Simulation summary

crystal; space group; system; method; remark; result
MgSi0.25Ge0.75P2; I-42d, tetragonal; disordered solid solution; r²SCAN; -; average volume per atom 21.8 Å³/atom
β-silicon nitride; -; aluminum hopping between interstitial positions, triply positive; RPA+ on HSE06's orbitals; this method missed its lab check; diffusion barrier along [0 0 1] 0.27 eV
C7H7NO6Sr; P-1, triclinic; carbon monovacancy, Wyckoff 2i, at 0.18 0.68 0.91 in direct coordinates; HSE; -; "(+/0) CTL above the VBM 1.49 eV; (+/0) CTL below the CBM 3.28 eV"
Ba4B2ON4; Cmce, orthorhombic; boron monovacancy; r2SCAN with HSE06 band edges; -; "(3+/2+) CTL above the VBM 0.22 eV; (3+/2+) CTL below the CBM 3.78 eV; (2+/+) CTL above the VBM 1.44 eV; (2+/+) CTL below the CBM 2.57 eV; (+/0) CTL above the VBM 2.66 eV; (+/0) CTL below the CBM 1.34 eV"
PtSe; P42/mmc, tetragonal; (100) slab, terminated by half a plane of PtSe2 over Pt; r²SCAN; -; scalar surface stress ½ Tr f (positive if tensile) -0.4 N/m
Bi6MgO8(SO4)2; C2; Sn on Bi's site, site 4c at 0.15 0.51 0.65; r2SCAN with HSE06 band edges; -; "unpaired-electron count n_unp at a net charge of +1 0.00; unpaired-electron count n_unp at a net charge of 0 1; unpaired-electron count n_unp at a net charge of -1 0.00"
Ra2In2O5; Ima2; Sn on In's site, site 4a at 0 0 0.5; HSE; -; "(+/0) CTL above the VBM 1.87 eV; (+/0) CTL below the CBM 0.01 eV"
Cr2SrAs2; I4/mmm, tetragonal; (103) slab, terminated by Cr over As; r²SCAN; -; E_vac − EF 3.78 eV
K3CO3F; R-3c, rhombohedral; (11-20) slab, terminated by 2 K over O; r²SCAN; -; scalar surface stress ½ Tr f (positive if tensile) 0.1 N/m
MgSrSi; Pnma, orthorhombic; (101) slab, terminated by SrSi over Sr; r²SCAN; -; calculated band gap at the surface 0.24 eV
ordered CuGa0.5Al0.5Se2; I-42m, tetragonal; aluminum monovacancy, at the defect's most favorable μ limit; r2SCAN with HSE06 band edges; further charges may be stable; defect formation energy at the valence band maximum (q = -3) 3.66 eV
NiCu2SiO5; C2/m, monoclinic; (11-1) slab, terminated by Cu over O, from the bulk band edges; r2SCAN+U; -; conduction band minimum below the vacuum level 5.42 eV
KC6HO4Cl2·2H2O; P21/c, monoclinic; (011) slab, terminated by H (out of CHO) over O (out of CHO), H2Cl (out of C2H2OCl), H, half a plane of O, C2O (out of C2H2OCl), HO, CH (out of CHO), C, 2 O, HO, C2HCl, CO (out of CHO) and KO; r2SCAN+rVV10; -; "occupied surface-state energy relative to the VBM 0.21 eV; surface LUMO depth below the bulk conduction band minimum 0.12 eV; scalar surface stress ½ Tr f (positive if tensile) 0.0 N/m"
Ti8C4O3; C2/m, monoclinic; (110) slab, terminated by half a plane of Ti over C2O, 4 Ti and C2O2 and, on the other side, terminated by half a plane of Ti over C2O2, 4 Ti and C2O; r²SCAN; -; "average surface energy 3.20 J/m2; average tensile surface stress (τ11 + τ22)/2 0.8 N/m"
Na3AsS3 (sodium thioarsenite); P213, cubic; arsenic on the sodium site, on the 4a site, fractional coordinates 0.31, 0.31, 0.31; r2SCAN with HSE06 band edges; further charges may be stable; free-to-bound emission linewidth at 300 K (electron capture in charge state +2) 0.53 eV
Bi2(SO4)3 (bismuth sulfate); R-3, rhombohedral; (0001) slab, terminated by Bi over 3 O; r²SCAN; -; scalar surface stress ½ Tr f (positive if tensile) 0.3 N/m